orthorhombic beryllium mercury zinc telluride (BeHgZn2Te4) in Pmm2, Pmm2 order with 29% unlike pairs by PET-OMat-S+D3(BJ) (machine-learned potential) → V/N 28.0 A^3/atom
trigonal magnesium chromium zirconium oxide (Mg2Cr2Zr2O9) in P-3c1 by r²SCAN → largest on-site spin moment 2.860 μ_B
tetragonal ZrZn4N2As2 in P4/mmm by PBEsol → theoretical density 6.482 g cm⁻³, average nearest-neighbor distance ⟨d_NN⟩ 2.197 angstrom, cell length a 3.890 angstrom, length of lattice vector c 8.983 angstrom, average N-site bond length (4 nearest neighbors) 2.047 angstrom
TaMoS2Se2 in P-6m2 by PBE+D3(BJ) → V/N 19.2 A^3/atom
trigonal GeTaCSn in P3m1 by PBEsol → theoretical density 8.410 g cm⁻³, average nearest-neighbor distance ⟨d_NN⟩ 2.299 angstrom, cell length a 3.397 angstrom, length of lattice vector c 22.77 angstrom, Ta-site bond distance averaged over the first neighbor shell 2.040 angstrom
orthorhombic lead titanium tin oxide (Pb2TiSnO6) in Amm2 by LAK (remark: doubtful: it includes the strain energy of another functional's geometry) → formation energy per atom -2.17 eV/atom
orthorhombic AlGaNSb in Pmm2 by r²SCAN (remark: doubtful: it includes the strain energy of another functional's geometry) → formation energy per atom -0.22 eV/atom
tetragonal TiVCN in P4/mmm by GFN1-xTB (tight binding) → V/N 8.8 A^3/atom
hexagonal RbAu4Al6 intermetallic in P-6m2 by PET-OMat-S (machine-learned potential) → formation energy per atom -0.36 eV/atom
orthorhombic Sn4S3Se in Cmmm, +2.25% biaxial strain in the (001) plane by MACE-MPA-0 (machine-learned potential) → V/N 26.4 A^3/atom
W3MoSi8 in Cmmm by PBE → theoretical VBM–CBM gap 0.00 eV
cubic Co in Fm-3m by SevenNet-0 (machine-learned potential) → incompressibility 123 GPa; vs measured: bulk modulus = 187 GPa (fcc)